DFT results

[r2SCAN + T-matrix and Boltzmann transport] ZnSe, P dopant on a Se site, charge -1, no free-carrier scattering, 1e20 defects/cm³ (remark: this method missed its lab check on dopants that give free carriers; the defect's scattering is probably a little low): suppression of the phonon thermal conductivity at 300 K = 11 %, excess thermal resistivity at 300 K = 6.9 m K/kW
[DD-PBE0 on HSE06 geometries] tetragonal SrTiO3 (I4/mcm), vanadium (V, which isn't a vacancy) on Ti's site, charge -1, spin 1, about C1 symmetry, nucleus: O with 1 Ti at 1.92 Å, 1 V at 1.97 Å and 3 Sr at 2.66 to 2.84 Å, 1.97 Å from the atom with the most spin (remark: some of the distortion may be the host's own): isotropic part of the ¹⁷O hyperfine tensor = 3.35 MHz, anisotropic ¹⁷O hyperfine coupling constant b (A∥ = a + 2b) = -1.35 MHz, ¹⁷O nuclear quadrupole coupling e²Qq/h = -1.28 MHz, net unpaired spin inside the atomic Voronoi polyhedron = 0.007 electrons
[r2SCAN] zinc-blende ZnS (F-43m), diffusion of interstitial In, path: the lowest for long-range travel, charge +1 (remark: a rival form or path lies close; not checked against measurements): volume of migration, defined as +∂Em/∂p = 4.7 Å³, dE_m/dε for in-plane biaxial strain, (001) plane (ε > 0 in tension, min. over orientations) = -25 meV/%, strain derivative of the migration barrier for biaxial strain in the (001) plane (tensile positive), maximum over orientations = -5 meV/%, lowest (signed) strain coefficient of the migration energy among orientations, under uniaxial tension along [110] = -68 meV/%, highest change in migration barrier per unit tensile strain over all orientations, uniaxial stress along [110] = 50 meV/%
[rev-vdW-DF2//r2SCAN+rVV10] a-Si3N4 with 4.3 NH2/nm² and 4.3 NH/nm², etch step (*N)3Si(OH) + H2O(g) → (*N)2Si(OH)2 + *NH (H2O breaking the Si-N back bond), at the Si that starts bonded to O at 1.65, N at 1.73, N at 1.78 and N at 1.79 Å, whose 1.79 Å bond breaks, 1.16 nm² cell (remark: not checked against measurements; one patch of a glass that a learned potential made; one site of one small amorphous model; the surface is metastable, as it has a lower form): adsorption energy E_ads before reaction (negative = exothermic) = -0.80 eV
[PBEsol on HSE06 geometries] α-Al2O3, vanadium dopant on an Al site, charge +1, spin 1/2, about C1 symmetry, nucleus: Al with 6 O at 1.85 to 1.96 Å, 3.28 Å from the atom with the most spin (remark: the sign means little, as η is near 1): aluminum-27 nuclear quadrupole coupling eQV_zz/h = -1.34 MHz
[RPBE] diffusion of the pair of substitutional S and a vacancy on Si sites along the (101) twin boundary in MnP-type NiSi (remark: not checked against measurements): migration barrier along [010] = 1.04 eV, migration barrier along [-101] = 1.21 eV, lowest-direction migration energy relative to bulk = -0.32 eV, migration barrier in the easiest direction minus the bulk's, plus the segregation energy = -0.45 eV
[r2SCAN] Te-doped InGaZnO4 (R3m, 11.1% of In sites substituted, 1.4×10²¹ cm⁻³), crystal with Ga and Zn in separate layers, periodic array of neutral dopants, at the undoped r2SCAN lattice, site symmetry m, no spin-orbit coupling (remark: not checked against measurements; another form is close in energy, and other methods may prefer it): Fermi energy above the conduction band edge for jellium doping of the pure host to the same electron density = 1.344 eV
[RPBE//r2SCAN+rVV10] OH-covered a-InGaZnO4 with 6.9 OH sites per nm², reaction O-H* + InCl3 → O-InCl2* + HCl (first ligand exchange), 1.16 nm² cell (remark: not checked against measurements; a more strongly bound state lies off this path; one patch of a glass that a learned potential made; the gas binds more strongly elsewhere, from where a barrier would be higher): adsorption energy E_ads of the reactant (negative = exothermic) = -0.64 eV